Simulation summary

We ran r2SCAN meta-GGA on monoclinic Al$_3$O$_4$(OH) [Cc, no. 9] and found that its volume per atom is 8.0 Å^3/atom.
When Ca3V17O20 [R-3m] is calculated with r2SCAN+U, the B$_0$ is 172 GPa.
When rhombohedral Ca$_3$Cd$_2$O$_4$(OH)F [R$\bar{3}$m, no. 166] is calculated with HSE06+D3, the calculated minimum direct energy gap is 3.92 eV, the calculated E$_g$ (with SOC) is 3.92 eV, the theoretical density is 4.92 g/cc and the formation energy with respect to competing phases is 41 meV per atom.
When tetragonal CdZn$_2$Sn$_3$N$_6$ [I$\bar{4}$, no. 82] is calculated with r2SCAN+rVV10, the total magnetic moment per atom is 0.00 μB per atom.
When the (001) facet of monoclinic IrPd$_{21}$Ge$_8$Te$_6$ [Cm, no. 8] is calculated with BEEF-vdW, on RPBE's structures, the adsorption energy ΔE_H calculated with the BEEF-vdW functional is 0.45 eV, the adsorption energy ΔE_S calculated with the BEEF-vdW functional is 0.09 eV and the difference in adsorption energies ΔE$_{ads}$(H) − ΔE$_{ads}$(S) at the BEEF-vdW level is 0.36 eV.
When trigonal LiAgGeF$_6$ [P$\bar{3}$1c, no. 163] is calculated with HSE06 hybrid DFT, the formation energy per atom is -2.43 eV/atom.
We ran DFT (PBEsol) on the (100) surface of Ba6Mg23 [Fm-3m] and found that its surface energy is 0.61 J/m2.
We ran r2SCAN+rVV10 on trigonal Ni$_3$Sn$_2$Ir$_4$Te$_6$ [P$\bar{3}$m1, no. 164] (remark: the magnetic order is undecided) and found that its total magnetic moment per atom is 0.00 μB per atom.